{"formula": "SiH3SiH2SiH2 on dmap-precovered Ni/Si-terminated NiSi(111) (1.9 dmap/nm²)", "case": "1.54 nm² cell, dmap: 1-dimethylamino-2-propoxide", "xc": "r2SCAN+rVV10//rev-vdW-DF2", "remark": "the same calculation in rev-vdW-DF2 missed its lab check on clean surfaces; the layer has a lower arrangement that the search missed; the clean surface's cell may differ in width", "ΔΔE_ads vs. clean surface (positive = weaker binding) [eV]": 0.28}
{"formula": "RuCp2 adsorbed on Ru(10-15) precovered with 1.8 (Cp) per nm²", "case": "1.69 nm² cell", "xc": "rev-vdW-DF2", "remark": "this method missed its lab check on clean surfaces; an adsorbate's ring lies on the surface, and has nearly left its metal; an adsorbed state may be short-lived; it binds differently on the clean surface", "ΔΔE_ads vs. clean surface (positive = weaker binding) [eV]": 0.81}